LDA run on hexagonal ordered W0.75Mo0.25C (P-6m2, no. 187), neutral molybdenum vacancy (V_{Mo}), 32 atoms per supercell, pure elements as reference (remark: doubtful: it includes the strain energy of another functional's geometry) finished: formation energy = 6.58 eV
PBEsol run on Y3Fe2Ge7 (P2/m), neutral Ge vacancy (site 2 of 4), 24-atom cell, from the pure elements finished: formation energy = 2.73 eV
r2SCAN run on orthorhombic InGa6As3Sb4 (Imm2, no. 44), neutral arsenic vacancy (V_{As}) (site 1 of 3), 28 atoms per supercell, pure elements as reference finished: formation energy = 2.99 eV
LDA run on trigonal CsCdTlCl6 (P312, no. 149), neutral chlorine vacancy (V_{Cl}), 27 atoms per supercell, pure elements as reference finished: formation energy = 1.86 eV